Computed values

1. beta-Ag2Te (P21/c), -1.5% biaxial strain in the (010) plane: MACE-MPA-0 (machine-learned potential) E_strained − E_unstrained 2.771 meV/atom, average in-plane stress (σ_xx + σ_yy)/2 (tensile > 0) -1.286 GPa
2. Co2NiSi6 (P-3m1), -2.4% biaxial strain in the (0001) plane: GGA-PBE (remark: doubtful) E_strained − E_unstrained 15.17 meV/atom
3. ordered W0.5Mo0.5 (P2/m, #10), (001) plane strained biaxially by +1%: EAM (force field) E_strained − E_unstrained 4.930 meV/atom, average in-plane stress (σ_xx + σ_yy)/2 (tensile > 0) 4.939 GPa
4. PdNiGe2 (Pmn21), +0.5% uniaxial strain along [001]: MACE-MPA-0 (machine-learned potential) E_strained − E_unstrained 0.093 meV/atom, uniaxial normal stress (compression negative) 0.399 GPa
5. CaMgF4 (Cmmm, #65), uniaxial [100] strain of +1.2%: MACE-MPA-0 (machine-learned potential) E_strained − E_unstrained 0.832 meV/atom, uniaxial normal stress (compression negative) 1.589 GPa
6. SnSSe (R3m, #160), uniaxial [1-100] strain of +0.8%: GGA-PBE E_strained − E_unstrained 0.295 meV/atom, uniaxial normal stress (compression negative) 0.440 GPa
7. ordered Mg0.25Zn0.75O (P3m1, #156), (0001) plane strained biaxially by -3.6%: rigid-ion Morse (force field) E_strained − E_unstrained 19.03 meV/atom, average in-plane stress (σ_xx + σ_yy)/2 (tensile > 0) -7.615 GPa
8. TaNbP2 (Imm2), -0.5% biaxial strain in the (010) plane: DFT-LDA E_strained − E_unstrained 0.930 meV/atom, average in-plane stress (σ_xx + σ_yy)/2 (tensile > 0) -1.807 GPa
9. HfSnCl8 (P2, #3), uniaxial [100] strain of -1.5%: PET-MAD-S 1.6+D3(BJ) (machine-learned potential) E_strained − E_unstrained 0.702 meV/atom, uniaxial normal stress (compression negative) -0.563 GPa
10. Ga3P2As (P3m1, #156), +1.8% shear deformation between [1-100] and [0001]: GFN1-xTB (tight binding) E_strained − E_unstrained 0.719 meV/atom, τ 0.565 GPa
11. CoNiGeSi (Pm), -1% uniaxial strain along [001]: MACE-MPA-0 (machine-learned potential) E_strained − E_unstrained 0.369 meV/atom, uniaxial normal stress (compression negative) -0.924 GPa
12. NbW2MoSe8 (Pmm2, #25), uniaxial [001] strain of -3%: PBE+D3(BJ) E_strained − E_unstrained 10.49 meV/atom, uniaxial normal stress (compression negative) -5.653 GPa